First-principles data

compound, space group, functional, result
hexagonal V4SnC2As, P-6m2, DFT-r2SCAN, Bader volume averaged over V sites 9.2 Å^3; Bader volume averaged over Sn sites 23.0 Å^3; Bader volume averaged over C sites 11.5 Å^3; Bader volume averaged over As sites 18.4 Å^3
C12H12CuN10O2, P21/c, r²SCAN+rVV10, Bader volume averaged over Cu sites 9.7 Å^3; Bader volume averaged over C sites 9.8 Å^3; Bader volume averaged over O sites 18.4 Å^3; Bader volume averaged over N sites 12.7 Å^3; Bader volume averaged over H sites 4.7 Å^3
monoclinic LiAg3Pt2O6, C2/m, DFT-r2SCAN, Bader volume averaged over Li sites 2.8 Å^3; Bader volume averaged over Ag sites 18.7 Å^3; Bader volume averaged over Pt sites 12.4 Å^3; Bader volume averaged over O sites 11.2 Å^3
Ra2Te3, P-1, r²SCAN+rVV10, Bader volume averaged over Ra sites 34.0 Å^3; Bader volume averaged over Te sites 49.7 Å^3
tetragonal Y2SiSe, I41/amd, DFT-r2SCAN, Bader volume averaged over Y sites 16.1 Å^3; Bader volume averaged over Si sites 34.8 Å^3; Bader volume averaged over Se sites 31.9 Å^3
trigonal CoRhSb2, P-3m1, DFT-r2SCAN, Bader volume averaged over Co sites 12.5 Å^3; Bader volume averaged over Rh sites 18.0 Å^3; Bader volume averaged over Sb sites 20.6 Å^3
Rb3In(OH)6, R-3c, DFT-r2SCAN, Bader volume averaged over Rb sites 25.8 Å^3; Bader volume averaged over In sites 11.8 Å^3; Bader volume averaged over O sites 17.7 Å^3; Bader volume averaged over H sites 3.5 Å^3
orthorhombic DyPd2Si, Pnma, DFT-r2SCAN, Bader volume averaged over Dy sites 15.8 Å^3; Bader volume averaged over Pd sites 19.6 Å^3; Bader volume averaged over Si sites 14.5 Å^3
cubic TaNb6Bi, Pm-3, DFT-r2SCAN, Bader volume averaged over Ta sites 19.8 Å^3; Bader volume averaged over Nb sites 17.7 Å^3; Bader volume averaged over Bi sites 24.7 Å^3
orthorhombic CaLa5Mg6, Cmmm, DFT-r2SCAN, Bader volume averaged over Ca sites 17.8 Å^3; Bader volume averaged over La sites 33.4 Å^3; Bader volume averaged over Mg sites 32.4 Å^3
monoclinic FeBAs2O6, C2/c, r²SCAN+U+rVV10, Bader volume averaged over Fe sites 8.5 Å^3; Bader volume averaged over B sites 1.2 Å^3; Bader volume averaged over As sites 15.7 Å^3; Bader volume averaged over O sites 14.3 Å^3
hexagonal Sc3Zr3CuTe2, P-62m, DFT-r2SCAN, Bader volume averaged over Sc sites 12.6 Å^3; Bader volume averaged over Zr sites 21.5 Å^3; Bader volume averaged over Cu sites 25.2 Å^3; Bader volume averaged over Te sites 32.2 Å^3
cubic HfMn4In, F-43m, DFT-r2SCAN, Bader volume averaged over Hf sites 16.0 Å^3; Bader volume averaged over Mn sites 15.0 Å^3; Bader volume averaged over In sites 20.6 Å^3
CsCeO(AsO4), C2/c, DFT-r2SCAN, Bader volume averaged over Cs sites 33.5 Å^3; Bader volume averaged over Ce sites 16.6 Å^3; Bader volume averaged over As sites 8.1 Å^3; Bader volume averaged over O sites 17.1 Å^3
orthorhombic Mg6Au5, Immm, DFT-r2SCAN, Bader volume averaged over Mg sites 6.3 Å^3; Bader volume averaged over Au sites 33.4 Å^3
tetragonal GdYCu2O2S2, P4mm, DFT-r2SCAN, Bader volume averaged over Gd sites 15.1 Å^3; Bader volume averaged over Y sites 13.3 Å^3; Bader volume averaged over Cu sites 12.4 Å^3; Bader volume averaged over O sites 12.2 Å^3; Bader volume averaged over S sites 22.5 Å^3